DFT results

[r²SCAN+rVV10] Ag3 Cl1 Se4 (space group R3m, no. 160): volume per atom = 26.6 Å³/atom